{"compound": "FeMnO6Sr2", "space_group": "No. 123", "system": "neutral vacant O site (VO) (next to 1 Fe and 1 Mn), 40-atom simulation cell, with respect to the elemental phases", "method": "r²SCAN", "ΔEf [eV]": 1.42}
{"compound": "BaSrPt2Ga2", "space_group": "P-3m1", "system": "(11-20) surface, 8.7 Å film", "method": "PBEsol", "vacuum work function [eV]": 3.27}
{"compound": "Ga2Al2P3As", "space_group": "P3m1", "system": "(11-20) surface, 3.9 Å film", "method": "PBEsol", "ionization potential [eV]": 5.83}
{"compound": "CaLa2P (11-20) surface", "space_group": "No. 166", "system": "film 6.0 angstroms in thickness", "method": "r²SCAN", "γ_surf [J/m^2]": 0.79}
{"compound": "wolframite-type gallium orthotantalate", "system": "Sc replacing Ga (ScGa), 1 out of 4", "method": "r2SCAN+rVV10", "ΔE_sub [eV]": -4.54}
{"compound": "Ga4Al4P7As", "space_group": "R3m", "method": "HSE06", "theoretical largest energy gap near the Fermi level [eV]": 1.758, "theoretical electronic gap between occupied and empty levels [eV]": 1.758}
{"compound": "CoSn4 (110) surface", "space_group": "No. 142", "system": "film 4.3 angstroms in thickness", "method": "PBEsol", "vacuum work function [eV]": 4.41}
{"compound": "BaGa3Pt", "space_group": "No. 107", "method": "r²SCAN", "cell length a [Å]": 4.512, "unit cell dimension c [Å]": 10.71}